Simulation summary

GaAs (F-43m) (in uniaxial strain normal to (100), lateral lattice held) was studied in PBEsol, where its σ_true (tension, ε = 1.2%) equals 1.29 GPa, its σ_true (tension, ε = 3%) equals 3.16 GPa, its σ_true (tension, ε = 6%) equals 6.05 GPa, its σ_true (tension, ε = 9%) equals 8.65 GPa, its σ_true (tension, ε = 12%) equals 11.0 GPa and its σ_true (tension, ε = 15%) equals 13.0 GPa.